| crystal | symmetry | method | result |
|---|---|---|---|
| ZrZnGa | Pnma, No. 62 | r²SCAN | reflectivity at 450 nm 46 %; reflectivity at 550 nm 48 %; reflectivity at 633 nm 49 %; reflectivity at 650 nm 49 % |
| Mg6GeO8 | Fm-3m, No. 225 | HSE06 | computed minimum direct band gap 6.18 eV; computed Eg^SOC 6.17 eV |
| Cu2ZrTeS2 | C2/m, No. 12 | HSE06 | computed minimum direct band gap 0.75 eV; computed Eg^SOC 0.62 eV; computed lowest direct energy gap with spin–orbit effects 0.72 eV |
| Cs2ZrAs2O6 | P-3m1 | r²SCAN | 5p-projected electron count per Cs site in the occupied bands 5.9; VBM-referenced center of mass of the occupied Cs 5p partial DOS -7.75 eV; 4d-projected electron count per Zr site in the occupied bands 1.7; VBM-referenced center of mass of the occupied Zr 4d partial DOS -3.92 eV; 4s-projected electron count per As site in the occupied bands 1.2; VBM-referenced center of mass of the occupied As 4s partial DOS -6.84 eV |